Calculations on the InF2···CH3F product complex formed by gas-phase abstraction from InF3 by CH3 (spin multiplicity 2) with ωB97X-D3(BJ) yield an entropy relative to the separated reactants at 298 K and 1 bar of -118.1 J/(mol K), an overall charge on the first reactant's atoms by Hirshfeld (stockholder) partitioning of -0.23 e and an integrated spin density on the atoms of reactant 1 of 1.00.

Calculations on the entrance-channel complex of the protolysis WF6(g) + (CH3)2NNH2(g) → W(CH3N(CH3)NH)F5(g) + HF(g) (in the singlet electronic state) with ωB97X-D3(BJ) yield an entropy relative to the separated reactants at 298 K and 1 bar of -177.8 J/(mol K) and an overall charge on the first reactant's atoms by Hirshfeld (stockholder) partitioning of -0.25 e.

With ωB97X-D3(BJ), we obtain for the pre-reactive complex in the gas-phase reaction of MoCl5 with Si(OH)(OSiH3)3 to give Mo(OH)Cl4 and SiCl(OSiH3)3 (doublet; second reactant: a molecular model of a lone silanol; surface modeled: silica) an entropy relative to the separated reactants at 298 K and 1 bar of -203.3 J/(mol K), an overall charge on the first reactant's atoms by Hirshfeld (stockholder) partitioning of -0.05 e and an integrated spin density on the atoms of reactant 1 of 0.98.

Calculations on the product complex of the gas-phase ligand exchange Ru(C2H5)Cp(CO)2 + AlI3 → RuCpI(CO)2 + Al(C2H5)I2 (singlet) with ωB97X-D3(BJ) yield an entropy relative to the separated reactants at 298 K and 1 bar of -179.8 J/(mol K) and an overall charge on the first reactant's atoms by Hirshfeld (stockholder) partitioning of 0.21 e.